DFT results

[r²SCAN ΔSCF on r²SCAN+rVV10 geometries] gaseous tetrakis(dimethylamido)molybdenum (Mo(NMe2)4), Mo atom (bonded to 4 N), one molecule in free space (remark: its lab check passed, but lacked some of these elements; its calibration, in a metal, may not carry over; less sure for a transition metal in a compound): core-level Mo 3d5/2 binding energy (from the vacuum level, calibrated to one measured line) = 233.50 eV
[hybrid DFT (HSE06)] Si, hydrogen interstitial, q = -1 (remark: from a small supercell, whose images affect the defect strongly): distance from H to Si (the nearest Si) = 1.73 Å, stretching force constant between H and Si (the nearest Si) = 1.3 eV/Å², distance from H to Si (the 2nd to 4th nearest Si) = 2.45 Å, stretching force constant between H and Si (the 2nd to 4th nearest Si) = -0.6 eV/Å², distance from H to Si (the 5th to 7th nearest Si) = 2.62 Å, stretching force constant between H and Si (the 5th to 7th nearest Si) = 0.8 eV/Å²
[RPBE ΔSCF on r²SCAN+rVV10 geometries] bare (111)-oriented iridium surface, O atom (bonded to H and C, and to Ir of the surface) of intact adsorbed EtOH, θ = 0.98 nm⁻² (remark: not checked against measurements): core-level O 1s binding-energy shift (relative to O bonded to H and C in gaseous EtOH, after adding the adsorbate-free surface's work function) = -0.72 eV
[hybrid DFT (HSE06)] β-Si3N4 (space group P63/m), interstitial H (remark: a lower state may be missing; the host's gap may be too narrow): transition level above valence band (+1/-1) = 3.32 eV, transition level below conduction band (+1/-1) = 2.45 eV
[HSE06 ΔSCF] (001)Si/SiO2 structure (model no. 3), O atom (bonded to 2 Si at 1.62 to 1.65 Å with an angle of 132°; 3.1 Å from the defect's centre; 1.5 Å into the amorphous SiO2 from the interface) at a Si dangling bond (backed by three Si, a centre of the Pb family) (charge 0; spin moment 1 μB; 0.9 Å into the Si from the interface) in a stack (remark: atoms' shifts narrowly missed their lab check; one small model of the interface; the mean of any spin-split line): core-level O 1s binding-energy shift (relative to the mean line inside the amorphous SiO2 without the defect) = -0.83 eV
[B2GP-PLYP-D3(BJ)//ωB97X-D3(BJ)] Fe(CO)4(PH3) → Fe(CO)3(PH3) + CO (gas phase) (remark: not checked against measurements; the double hybrid and the other functionals disagree; a ground state's spin is unsure; spin-contaminated): bond dissociation energy at 0 K = 3.79 eV
[harmonic transition-state theory on RPBE//rev-vdW-DF2] reaction Ti(CH3CH(CH3)O)2* → Ti(CH3CH(CH3)O)* + CH3CH(CH3)O* on Si-terminated C54-TiSi2(111): log10 of the forward rate constant in s⁻¹ (200 °C) = 11.3, log10 of the forward rate constant in s⁻¹ (300 °C) = 11.6, log10 of the forward rate constant in s⁻¹ (400 °C) = 11.7, log10 of the backward rate constant in s⁻¹ (300 °C, per site at unit coverages) = 11.0
[PBEsol on HSE06 geometries] ZnO, nitrogen incorporated on the oxygen sublattice, charge 0, spin 1/2, about Cs symmetry, nucleus: Zn with 3 O at 1.95 to 1.99 Å and 1 N at 1.98 Å, 1.98 Å from the atom with the most spin, mean of 2 alike (remark: its structure isn't quite that of the measured centre; the isotropic part lacks core polarization): isotropic ⁶⁷Zn hyperfine coupling a = -3.62 MHz, axial ⁶⁷Zn hyperfine coupling b (A∥ = a + 2b) = 5.48 MHz
[HSE06 ΔSCF on r²SCAN+rVV10 geometries] InGaZnO4 (amorphous, bare surface), Zr atom (bonded to 4 Cl, and to 2 O of the surface) of intact adsorbed ZrCl4, θ = 0.86 nm⁻² (remark: not checked against measurements; one small patch, and a learned potential made the glass; less sure for a transition metal in a compound): core-level Zr 3d5/2 binding-energy shift (relative to Zr bonded to 4 Cl in gaseous ZrCl4) = -0.90 eV
[r²SCAN+rVV10] α-AlF3(01-12), five-coordinated site, reaction Al(NH2)* + 2 F* → Al vacancy + AlF2(NH2)(g) at a top Al atom (originally bonded to 5 F), 1.92 nm² surface cell (remark: not checked against measurements): desorption energy of the etch product = 6.06 eV
[scalar-relativistic LDA] free pair of neutral carbon and germanium atoms, collision treated classically, repulsive wall only, lowest state found, as a function of relative translational energy (remark: not checked against measurements): momentum-transfer cross section (at 100 eV) = 2.11 Å², momentum-transfer cross section (at 300 eV) = 1.17 Å², momentum-transfer cross section (at 1000 eV) = 0.556 Å², momentum-transfer cross section (at 3000 eV) = 0.233 Å²
[PBE0-D3(BJ) on r²SCAN+rVV10 geometries] amorphous SiO2 with one OH group per six Si atoms (Si36O75H6 model), reaction Si-OH + H2 → Si-H + H2O of one molecule with one Si-OH bond, at a representative 1.61 Å Si–O bond, with the attacked Si coordinated by 4 O, and the leaving O by 1 H and 1 Si at 127° to that bond (remark: the same calculation in r2SCAN+rVV10 missed its lab check on reaction energies; the glass is a bond-switching model): reaction energy (from the free gas and the empty glass, with the by-product removed to the gas, negative if favourable) = 1.03 eV
[harmonic transition-state theory on RPBE//rev-vdW-DF2] CH3CH(C)NC(CH3)NCH(CH)CH3* → CH3CH(C)NC(CH3)N* + CH3CHCH* on Co(0001): log10 of the forward rate constant in s⁻¹ (200 °C) = 1.8, log10 of the forward rate constant in s⁻¹ (300 °C) = 3.8, log10 of the forward rate constant in s⁻¹ (400 °C) = 5.2, log10 of the backward rate constant in s⁻¹ (300 °C, per site at unit coverages) = -3.7
[r²SCAN on r²SCAN+rVV10 geometries] bare RuAl(110), surface Ru atom (bonded to H, 6 Al and 4 Ru, and to C of the adsorbate; 0.1 Å above the adsorbate-free surface's top heavy atom; one of 2 alike) beside intact adsorbed NiCp2, coverage 1.00 per nm² (remark: partly dissociated, with a bond stretched by over 18%): Bader charge of Ru (ground state) = -1.65 e, Bader charge of Ru (with the core hole, counting its charge) = -1.51 e
[ωB97M-V//r²SCAN+rVV10] SiCl2 adsorbed on a free monolayer of MoS2, coverage 0.72 per nm², intact (remark: not checked against measurements): adsorption energy (negative if bound) = -0.45 eV
[RPBE//rev-vdW-DF2] scission of OSiO* into SiO* and O* on the (011) face of IrSi terminated by Si (axes b < a < c): activation barrier from the adsorbed reactant = 1.20 eV
[DFT (r2SCAN)] a-InGaZnO (In:Ga:Zn = 1:3:2), In atom (neighbours O at 2.05, 2.10, 2.11, 2.24 and 2.27 Å; nearest metal Ga at 3.03 Å; 4.26 Å from the defect) at an O vacancy (charge +1; the missing O was bonded to 1 In and 2 Zn; nearest metals In at 2.0 Å, Zn at 2.0 Å, Zn at 2.5 Å, In at 3.4 Å and In at 3.4 Å) (remark: a learned potential made the glass; this form is never the stable one in HSE06): net s spin on the atom (in its PAW sphere) = 0.002 electrons, net p spin on the atom (in its PAW sphere) = 0.000 electrons, net d spin on the atom (in its PAW sphere) = 0.000 electrons
[rev-vdW-DF2] orthorhombic Mo2C (space group Pbcn, orthorhombic) (remark: not checked against measurements): formation energy = -0.17 eV/atom [expt.: formation enthalpy = -52.3 kJ/mol (orthorhombic, 298 K)]
[rev-vdW-DF2 on r²SCAN+rVV10 geometries] one Sn atom on free-standing monolayer 1H-WS2 with one W vacancy (remark: not checked against measurements; a trap on the path costs more to leave; leaving the opening costs more): barrier to pass through the sheet from where it lands = 1.04 eV
[rev-vdW-DF2//r²SCAN+rVV10] methylated amorphous SiO2 (a model of SiOCH), with 2.8 Si-CH3 and 1.4 OH per nm², reaction O-H* + AlEt3 → O-AlEt2* + C2H6 (AlEt3 = triethylaluminium), 1.45 nm² cell (remark: not checked against measurements; one patch of a glass that a learned potential made; the slab may have a lower form): reaction energy (from the separated reactants to the adsorbed products) = -2.44 eV, reaction energy (from the separated reactants to the separated products) = -2.04 eV, reaction energy (from the separated reactants to the separated products, with the surface annealed) = -2.25 eV, desorption energy of the gaseous product = 0.40 eV
[ωB97X-D3(BJ)] transition state for the gas-phase protolysis reaction TiCl4 + N2H4 → Ti(NH2NH)Cl3 + HCl, singlet pathway: magnitude of the imaginary frequency = 145 cm-1, Cl-H distance (additional bond between the two reactants) = 2.15 Å, Cl-H Mayer bond order (additional bond between the two reactants) = 0.18, total Hirshfeld charge on the first reactant's atoms = -0.38 e
[DFT (r2SCAN)] Ti impurity at the Σ5 (210)[001] symmetric tilt grain boundary in face-centered cubic Cu, X_Cu substitutional at the GB, distance to GB plane 1.1 Å, one X atom per 0.86 nm² (remark: this method missed its lab check): segregation energy from a substitutional site in bulk Cu (negative if bound) = 0.09 eV
[DFT (PBEsol)] polar Pca2₁ phase of ZrO2 with 6.25 cat.% Y and compensating vacancies on 1.56% of O sites, the Y filling adjacent cation planes perpendicular to b in turn, fully relaxed (zero stress), Zr30Y2O63 supercell, single ferroelectric domain, Voigt axes 1 ∥ long lattice vector and 3 ∥ P counted from fluorite (remark: not checked against measurements): elastic constant C11 = 349 GPa, elastic constant C22 = 360 GPa, elastic constant C33 = 353 GPa, elastic constant C23 = 121 GPa, elastic constant C13 = 110 GPa, elastic constant C12 = 141 GPa
[detailed balance with unit sticking on r²SCAN+rVV10//rev-vdW-DF2] C2H6 adsorbed on Mo/Si-terminated tetragonal MoSi2(110) (remark: the same calculation in rev-vdW-DF2 missed its lab check on binding energies): log10 of the desorption rate constant in s⁻¹ (200 °C) = 10.7, log10 of the desorption rate constant in s⁻¹ (300 °C) = 11.3, log10 of the desorption rate constant in s⁻¹ (400 °C) = 11.7